Ca2BiAs (P4/mmm), neutral Bi-on-As antisite, 32-atom cell by r2SCAN meta-GGA -> mean outward shift of the defect site's first shell of neighbours 0.197 Å, largest shift of a host atom 0.312 Å
SrSiAs2O8 (C2/m, no. 12), (100)-oriented surface, 3.9 Å film by r2SCAN meta-GGA -> ionization potential 6.28 eV
ZrCu2Na2S4 (C2/m, no. 12), (001)-oriented surface, 13.0 Å film by HSE06 hybrid DFT -> mean distance to the nearest neighbour 2.453 Å, distance between the film's outermost nuclei 11.29 Å, shortest distance between two atoms 2.267 Å
BiCa4Te2I (I4/mmm, no. 139), (100)-oriented surface, 15.8 Å film by r²SCAN+rVV10 -> ionization potential 4.14 eV
CdK2SbH (P2_1/m, no. 11), (010)-oriented surface, 9.6 Å film by HSE06 hybrid DFT -> electron affinity 1.76 eV
RhMg2 (Cmcm, no. 63) by PET-OMAD-S (machine-learned potential) -> lowest optical phonon at the zone centre (negative if imaginary) 67.47 cm⁻¹
Ni4PtLa (Cmmm, no. 65) by MACE-MPA-0 (machine-learned potential) -> volume 15.3 Å³/atom
AgCuPt2Mn4 (C222, no. 21) by DFT (PBEsol) (remark: not the ground state) -> bulk modulus 149 GPa
Au3BaSi (R3m, no. 160), (11-20)-oriented surface, 13.5 Å film by HSE06 hybrid DFT (remark: doubtful: it includes the strain energy of another functional's geometry) -> surface energy 0.71 J/m2
ordered Hf0.8Zr0.2S2 (P-3m1, no. 164), In(Hf) center (site 2 of 2), 1 in 12 by r²SCAN+D3(BJ) -> substitution energy 4.88 eV
Zn3MgS2TeSe (Pm, no. 6) by WC -> electron effective mass 0.16 m_e
Sb2S2Te (R-3m), sheet, 3 layers by rMS-RPBEl -> electron affinity 4.65 eV
Zn2Hg3SeTe4 (Imm2, no. 44), (010)-oriented surface, 6.6 Å film by HSE06 hybrid DFT -> theoretical band gap 1.54 eV
ordered In0.5Ga0.5Sb (Pmn2_1, no. 31), (110)-oriented surface, 8.7 Å film by HSEsol -> theoretical band gap 0.92 eV [measured: bulk In0.5Ga0.5Sb (alloy, F-43m): band gap 0.43 eV]
ordered GaSe0.75S0.25 (Cm, no. 8) by PET-OMat-S+D3(BJ) (machine-learned potential) -> formation energy -0.59 eV/atom
CoNiCu2 (R-3m) by DFT (PBEsol) (remark: without LO-TO splitting) -> highest zone-center phonon 293 cm-1
ordered W0.75Mo0.25 (C2/m, no. 12), V(Mo) (q = 0) center, 32-atom cell, Mo-rich by DFT-LDA (remark: doubtful: it includes the strain energy of another functional's geometry) -> formation energy 3.53 eV
VMoNb2S8 (Imm2, no. 44) by r²SCAN+D3(BJ) -> lattice constant a 3.253 Å, lattice constant b 24.25 Å, lattice constant c 5.646 Å
Y3SbO7 (Cmcm, no. 63), Sc(Y) center (8-fold site), 1 in 12 by PET-OMat-S (machine-learned potential) -> substitution energy 1.11 eV
SrBaSi (F-43m, no. 216), V(Si) (q = 0) center, 24-atom cell by DFT (PBEsol) (remark: doubtful: the moment doesn't fit the electron count, so bands are partly filled on this k-mesh) -> net spin moment of the cell 1.484 μB, largest spin moment on one atom 0.033 μB
BiLa2Te (I4_1/amd, no. 141), (101)-oriented surface, 11.6 Å film by r2SCAN meta-GGA -> surface energy 0.76 J/m2
Ba2PdSn6 (P-3m1), (10-10) surface, 5.9 Å film by r²SCAN+SOC -> surface energy 0.39 J/m2
VSnS2Se2 (Pm), sheet, 1 layer by DFT-LDA (remark: doubtful) -> work function 5.83 eV
RuCa3NaO6 (R-3c, no. 167) by r²SCAN+rVV10 (remark: not the ground state) -> largest spin moment on one atom 1.745 μB